[PBEsol on HSE06 geometries] Si(001)–Si4O5N2 interface, regular Si-Si bond with added F (charge 0; spin moment 1 μB; 0.9 Å into the Si from the interface; nearest its centre are F at 0.5 Å, Si at 1.9 Å and Si at 2.2 Å) in a stack (remark: atoms' shifts narrowly missed their lab check; one small model of the interface; a bond of the stack has broken): defect-induced Si 2p BE shift in the initial-state approximation (one atom, 1.9 Å from the defect center) = 0.37 eV, defect-induced Si 2p BE shift in the initial-state approximation (one atom, 2.2 Å from the defect center) = -0.29 eV, defect-induced O 1s BE shift in the initial-state approximation (one atom, 2.4 Å from the defect center) = -0.16 eV, defect-induced Si 2p BE shift in the initial-state approximation (one atom, 2.9 Å from the defect center) = -0.03 eV, defect-induced O 1s BE shift in the initial-state approximation (one atom, 2.9 Å from the defect center) = 0.01 eV, defect-induced Si 2p BE shift in the initial-state approximation (one atom, 3.1 Å from the defect center) = -0.05 eV